DFT results

When the reaction [C6H5N]H* + Hf(NMe2)4 → [C6H5N]Hf(NMe2)3* + HNMe2 (Hf(NMe2)4 = tetrakis(dimethylamido)hafnium) at a full inhibitor layer of aniline (bound by aniline + OH* → C6H6N* + H2O; 4.3 per nm²) on amorphous InGaZnO4 with 6.9 OH per nm² (1.16 nm² cell, gas at 10 Pa) is calculated with transition-state theory on HSE06-D3(BJ)//r2SCAN+rVV10 (remark: not checked against measurements; a higher saddle may lie on the way; from a constrained structure, not a true saddle; one patch of a glass that a learned potential made; the slab has a lower form; with estimated vibrations), the Arrhenius activation energy of the reaction from the adsorbed state (250 °C) is 3.41 eV, the log10 of the rate constant of the reaction from the adsorbed state in s⁻¹ (250 °C) is -23.2 and the log10 of the reaction probability per collision (250 °C) is -35.1.
We ran rev-vdW-DF2 on an ordered monolayer of the thiol C10H5F17S (R-SH → RS* + ½ H2, R = 1H,1H,2H,2H-perfluorodecyl) on unmodified ruthenium (0001) (molecules packed at 2.65 per nm², 1 to a cell) (remark: not checked against measurements) and found that its reaction energy per molecule (from the uncoated surface and the gas, negative if favourable) is -2.87 eV, its reaction energy per area (from the uncoated surface and the gas, negative if favourable) is -7.6 eV/nm² and its work function of the uncoated surface is 5.35 eV.